DFT results

We ran PBEsol on an InCu3Au(0 0 1) slab (Imma) (19.1 Å thick film) and found that its density of states within about 0.2 eV of the Fermi energy is 0.292 states/eV per atom. We ran PBEsol on a GaCo2Ge2(0001) slab (P-3m1) (14.1 Å thick film) and found that its density of states within about 0.2 eV of the Fermi energy is 0.431 states/eV per atom. We ran r2SCAN on a ZnNi2La2(1 0 0) slab (Immm) (8.6 Å thick film) and found that its density of states within about 0.2 eV of the Fermi energy is 0.930 states/eV per atom. We ran LDA on Fe4GaAl5 (P4/mmm) and found that its density of states within about 0.2 eV of the Fermi energy is 0.878 states/eV per atom and its largest single-site spin moment (m_max) is 0.000 μB. We ran BEEF-vdW on an Au2Pd6Pt(1 0 0) slab (C2/m) (16.7 Å thick film) and found that its density of states within about 0.2 eV of the Fermi energy is 1.623 states/eV per atom. When a two-dimensional crystal of titanium(IV) selenide (R-3m) (number of layers: 3) is calculated with N12, the density of states within about 0.2 eV of the Fermi energy is 0.307 states/eV per atom. We ran HSE06 on a (110) film of Hf5RuRh4 (about 9 Å thick, with Co for the outermost Rh) and found that its density of states within about 0.2 eV of the Fermi energy is 0.377 states/eV per atom. We ran mBEEF on W3VCN3 (P3m1) and found that its density of states within about 0.2 eV of the Fermi energy is 0.431 states/eV per atom. We ran PBEsol on a NbRbCs2OF5(1 0 0) slab (I4mm) (9.9 Å thick film) (remark: doubtful: the average over energy may be far from the value at the Fermi level itself, and can even change the other way) and found that its density of states within about 0.2 eV of the Fermi energy is 0.625 states/eV per atom. We ran PBEsol on a GaVHf(1 0 0) slab (P4/nmm) (9.2 Å thick film) and found that its density of states within about 0.2 eV of the Fermi energy is 1.078 states/eV per atom. When an AlCr4(1 1 0) slab (I4/m) (9.0 Å thick film) is calculated with HSE06, the density of states within about 0.2 eV of the Fermi energy is 0.288 states/eV per atom. We ran SG4 on a GaZn5Ca6(0 1 0) slab (Cmmm) (7.6 Å thick film) (remark: doubtful) and found that its density of states within about 0.2 eV of the Fermi energy is 0.859 states/eV per atom. When a NiIr3(1 1 0) slab (Pmmm) (8.7 Å thick film) is calculated with r2SCAN, the density of states within about 0.2 eV of the Fermi energy is 1.194 states/eV per atom. We ran r2SCAN on a Cu3SrSi2(10-10) slab (P63/mmc) (10.4 Å thick film) and found that its density of states within about 0.2 eV of the Fermi energy is 0.319 states/eV per atom. We ran vdW-DF3-opt1 on a CuY5Te4(1 1 0) slab (I4/m) (20.1 Å thick film) (remark: doubtful: the average over energy may be far from the value at the Fermi level itself, and can even change the other way) and found that its density of states within about 0.2 eV of the Fermi energy is 0.502 states/eV per atom. When Al2YbSi2 (P-3m1) is calculated with HSE06 (remark: doubtful), the density of states within about 0.2 eV of the Fermi energy is 0.132 states/eV per atom. We ran BEEF-vdW on a Pd4Sc3Mg2(10-10) slab (P-3m1) (7.9 Å thick film) and found that its density of states within about 0.2 eV of the Fermi energy is 0.855 states/eV per atom. When the (10-11) surface of V7Fe6 (R-3m) (4.0 Å film) is calculated with PBEsol+SOC (remark: doubtful), the density of states within about 0.2 eV of the Fermi energy is 1.493 states/eV per atom, the largest single-site spin moment (m_max) is 2.211 μB and the largest single-atom μ_orb (magnitude) is 0.067 μB. We ran r2SCAN on a Zn3AuIr2(1 1 0) slab (P4/mmm) (4.4 Å thick film) and found that its density of states within about 0.2 eV of the Fermi energy is 0.983 states/eV per atom. When a Ru3Nb2Y(1 1 0) slab (P4/mmm) (8.9 Å thick film) is calculated with r2SCAN, the density of states within about 0.2 eV of the Fermi energy is 0.723 states/eV per atom. We ran HSE06 on a Ga4NiCa(0 0 1) slab (Pmma) (20.5 Å thick film) and found that its density of states within about 0.2 eV of the Fermi energy is 0.196 states/eV per atom. We ran MS1 on a (100) slab of PdSc2Si2 (ca. 13 Å thick, in the ordered crystal's own setting, outermost Sc sites occupied by Lu) and found that its density of states within about 0.2 eV of the Fermi energy is 0.538 states/eV per atom. When a TiTl2LiCl6(10-10) slab (R-3) (8.0 Å thick film) is calculated with LDA, the density of states within about 0.2 eV of the Fermi energy is 0.646 states/eV per atom, the spin polarisation of the electronic states near the Fermi level is 99.99 % and the largest single-site spin moment (m_max) is 0.888 μB. When the (100) surface of Ta3Mo5 (I4mm) (11.2 Å film) is calculated with r2SCAN, the density of states within about 0.2 eV of the Fermi energy is 0.677 states/eV per atom.